Calculated properties

Hf2Sn2Se3S5 (Cm) by HSE06+D3(BJ) (remark: doubtful) -> hole mass (harmonic mean over directions) 0.578 m_e
Ag2CuTaTe4 (P-42m) by r2SCAN+D3(BJ)-ATM -> hole mass (harmonic mean over directions) 0.569 m_e
Ca4Zn3HgAs4 (P1) by PBEsol -> hole mass (harmonic mean over directions) 0.624 m_e, shear modulus (Hill average) 25.47 GPa, Young's modulus (Hill average) 66.16 GPa, highest zone-centre vibration of the computed cell 223.7 cm⁻¹, energy of mixing from CaZnAs and CaHgAs in the C2/m structure -5.902 meV/atom, Poisson's ratio (Hill average) 0.299
LaSi2TaO8 (I-4m2) by PBEsol (remark: doubtful) -> hole mass (harmonic mean over directions) 1.225 m_e
Mg2ZnC3N6 (C2/m) by PBEsol -> hole mass (harmonic mean over directions) 0.974 m_e, shear modulus (Hill average) 27.54 GPa, Young's modulus (Hill average) 76.17 GPa, highest zone-centre vibration of the computed cell 2096 cm⁻¹, energy of mixing from MgCN2 and ZnCN2 in the R-3m structure 1.317 meV/atom, Poisson's ratio (Hill average) 0.383
MgCd2ZnO4 (Pm) by rMS-RPBEl -> hole mass (harmonic mean over directions) 0.526 m_e
KLiGa2S4 (I-4) by PBEsol -> hole mass (harmonic mean over directions) 1.010 m_e, shear modulus (Hill average) 13.94 GPa, Young's modulus (Hill average) 36.63 GPa, elastic constant C11 72.82 GPa, elastic constant C12 27.47 GPa
ZnThBr6 (C2/m) by optB86b-vdW -> hole mass (harmonic mean over directions) 1.545 m_e